MnSe [P63/mmc] was studied in GGA-PBE (remark: not the ground state), where its net moment equals 2.03 μB/atom.
InGaBAs3 [P3m1] was studied in SevenNet-l3i5 (machine-learned potential), where its bulk modulus equals 57 GPa.
Within GGA-PBEsol, CdMg7S6Te2 [P3m1] is found to have a volume of 25.2 Å³/atom.
Within GGA-PBEsol, Ta2NbW2C5 [R-3m] ((0001) plane strained biaxially by -3%) is found to have an energy relative to the unstrained cell of 41.65 meV/atom and a mean in-plane stress, positive in tension of -21.15 GPa.
Ca2PbSn5 [Pmmm] (applied [100]–[001] shear of +3%) was studied in GGA-PBEsol, where its mean distance to the nearest neighbour equals 3.278 Å, its shortest distance from Sn to its first shell of neighbours equals 3.264 Å and its longest distance from Sn to its first shell of neighbours equals 3.423 Å.
Within MACE-MPA-0 (machine-learned potential), VMoCSi [P3m1] is found to have a volume of 12.0 Å³/atom.
tetragonal rutile vanadium dioxide ((001) plane strained biaxially by -0.5%) was studied in r2SCAN meta-GGA (remark: doubtful), where its strain normal to the (001) plane equals 0.401 %.
Within GGA-PBEsol, cubic barium ruthenate (applied [110]–[001] shear of +2.25%) is found to have a theoretical band gap of 0.00 eV.
ZrTa2C3 [P-3m1] was studied in DFT-LDA (remark: doubtful: it includes the strain energy of another functional's geometry), where its energy of formation equals -0.81 eV/atom.
Hg2SSe [P3m1] was studied in GGA-PBEsol, where its lowest optical phonon at the zone centre (negative if imaginary) equals 21.55 cm⁻¹.
Ba2TiVS6 [P-3m1] (+2% biaxial strain in the (0001) plane) was studied in GGA-PBE, where its theoretical band gap equals 0.00 eV.
Sc2InAl2N5 [C2/m] ((010) plane strained biaxially by -1%) was studied in PET-OMat-S (machine-learned potential), where its energy relative to the unstrained cell equals 2.986 meV/atom and its mean in-plane stress, positive in tension equals -4.515 GPa.
Within PET-OMat-S (machine-learned potential), Lu2FeCoC2 [Pmmm] is found to have a shear modulus (Hill average) of 63.79 GPa, a Young's modulus (Hill average) of 166.2 GPa, a Poisson's ratio (Hill average) of 0.302, a longitudinal speed of sound in a polycrystal of 4.886 km/s, a transverse speed of sound in a polycrystal of 2.600 km/s and an elastic Debye temperature of 356.1 K.
Within DFT-LDA, InGa2SbAs2 [P3m1] (remark: without LO-TO splitting) is found to have a top optical phonon of 260 cm-1.
Sn3SiGe4 [R3] ((0001) plane strained biaxially by +2%) was studied in GFN1-xTB (tight binding), where its energy relative to the unstrained cell equals 3.499 meV/atom and its mean in-plane stress, positive in tension equals 1.145 GPa.
tungsten telluride [R3m] was studied in rVV10, where its lowest optical phonon at the zone centre (negative if imaginary) equals 115.2 cm⁻¹.
Within r2SCAN meta-GGA, NiAgCu2 [P21/m] ((010) plane strained biaxially by -2%) is found to have a theoretical band gap of 0.00 eV.
W3MoSe4Te4 [Pmm2] (+1% uniaxial strain along [001]) was studied in PBE+D3(BJ), where its hole mass (harmonic mean over directions) equals 1.176 m_e, its energy relative to the unstrained cell equals 0.975 meV/atom and its uniaxial stress, positive in tension equals 1.451 GPa.
Within AM05, TaMoC2 [P4/mmm] is found to have an energy of formation of -0.31 eV/atom.
An atomically thin sheet of cadmium(II) bromide was studied in PET-MAD-S 1.6 (machine-learned potential), where its energy of formation equals -1.16 eV/atom.
BaSrNiAsO6 [F-43m] was studied in GGA-PBEsol, where its lattice constant a equals 7.736 Å, its density equals 6.521 g/cm³, its mean distance to the nearest neighbour equals 2.069 Å, its shortest distance from Ni to its first shell of neighbours equals 1.976 Å and its longest distance from Ni to its first shell of neighbours equals 1.976 Å.
Within r2SCAN meta-GGA, fcc platinum is found to have a density of 21.14 g/cm³, a mean distance to the nearest neighbour of 2.788 Å, a lattice constant a of 3.943 Å and a mean distance from the Pt site to its 12 nearest neighbours of 2.788 Å. Experiment gives it a density of 21.45 g/cm³ (native platinum) and a = 3.924 Å (291 K, X-ray diffraction).
Within r2SCAN meta-GGA, PdPtGeSi [Pmn21] is found to have a density of states within about 0.2 eV of the Fermi level of 0.249 states/eV per atom.
Fe3Co2Ni7 [Pmmm] (-3% biaxial strain in the (001) plane) was studied in GGA-PBE, where its theoretical band gap equals 0.00 eV.